Calculated properties

At the LDA level, Ag<sub>3</sub>Au<sub>3</sub>O<sub>4</sub> (R-3m, rhombohedral) shows a density of states within about 0.2 eV of the Fermi energy of 0.734 states/eV per atom.

According to GGA-PBEsol, TiMo4Ru (C2/m) has a density of states within about 0.2 eV of the Fermi energy of 0.778 states/eV per atom.

At the r²SCAN level, Mo<sub>2</sub>Ir (Cmcm, orthorhombic) shows a density of states within about 0.2 eV of the Fermi energy of 0.826 states/eV per atom.

At the LDA level, NpFe<sub>2</sub>Si<sub>2</sub> (I4/mmm, tetragonal) (+1.5% biaxial strain in the (001) plane) shows a density of states within about 0.2 eV of the Fermi energy of 2.982 states/eV per atom and a maximum atom-resolved spin moment of 0.000 μ_B.

According to r²SCAN+SOC, TaZrW<sub>2</sub>C<sub>4</sub> (P2/m, monoclinic) has a density of states within about 0.2 eV of the Fermi energy of 0.320 states/eV per atom.

At the HSE06 level, AuCu<sub>2</sub>Ag (I-4m2, tetragonal) shows a density of states within about 0.2 eV of the Fermi energy of 0.221 states/eV per atom and a mean carrier speed at the Fermi energy of 14.22 10⁵ m/s.

According to MN12-SX, YRu (Pm-3m, cubic) has a density of states within about 0.2 eV of the Fermi energy of 0.460 states/eV per atom and a mean carrier speed at the Fermi energy of 9.938 10⁵ m/s.

At the MS-PBEl level, D019 WCo<sub>3</sub> (+2.4% biaxial strain in the (0001) plane, other dimensions held) shows a density of states within about 0.2 eV of the Fermi energy of 0.663 states/eV per atom, a spin polarisation of the electronic states near the Fermi level of 17.92 % and a maximum atom-resolved spin moment of 0.595 μ_B.

At the AM05 level, Mg<sub>4</sub>Pt<sub>3</sub>Al (P4/mmm, tetragonal) (on the lattice of Mg4Pt3In) shows a density of states within about 0.2 eV of the Fermi energy of 0.329 states/eV per atom.

According to GGA-PBEsol, Fe2CoPd3 (P2/m) has a density of states within about 0.2 eV of the Fermi energy of 0.863 states/eV per atom, a spin polarisation of the electronic states near the Fermi level of -67.12 % and a maximum atom-resolved spin moment of 2.922 μ_B.

At the LDA level, Fe2Se3 (R-3) shows a density of states within about 0.2 eV of the Fermi energy of 1.149 states/eV per atom, a spin polarisation of the electronic states near the Fermi level of -18.02 % and a maximum atom-resolved spin moment of 0.764 μ_B.

According to r²SCAN+SOC, PdZn4 (Immm) (on the lattice of PdCu4) has a density of states within about 0.2 eV of the Fermi energy of 0.257 states/eV per atom.